Simulation summary

formula, case, theory, remark, "energy of the transition state less that on the clean surface, both relative to the gas [eV]"
reaction Ru(C6H6)(chd)* → Ru(cyclo[CH2CHCHCHCHCH])(C6H6)* + H* on Ru(10-15) precovered with 5.9 O per nm², "1.69 nm² cell, chd: 1,3-cyclohexadiene", rev-vdW-DF2, "this method missed its lab check on clean surfaces' barriers; the barrier may be far too high, as the path may not begin at the reactant's lowest pose; the layer rearranges into a higher form than its reference, and a lower one may exist; the search may have missed a lower arrangement of the layer; the barrier may be too low, as DFT didn't follow the whole path; the clean surface's value is doubtful", 0.98
reaction IrCp(CO)2* → Ir(cyclo[CCHCHCHCH])(CO)2* + H* on Ir(111) precovered with 5.6 NH per nm², 1.61 nm² surface supercell, rev-vdW-DF2, "this method missed its lab check on clean surfaces' barriers; the layer has a lower arrangement that the search missed; counts from the reactant's rearranged layer; the top may be too high, as its layer is in a higher form than the reactant's; the search may have missed a lower arrangement of the layer; it binds differently on the clean surface", 1.79
dissociation of adsorbed RhCl(PF3)2 into adsorbed Rh(PF3)2 and Cl on Al-precovered Rh(211) (5.6 Al atoms per nm²), 1.78 nm² surface supercell, r2SCAN+rVV10//rev-vdW-DF2, the same calculation in rev-vdW-DF2 missed its lab check on clean surfaces' barriers; the slab's lower magnetic state isn't used; the clean surface's value is doubtful, 0.49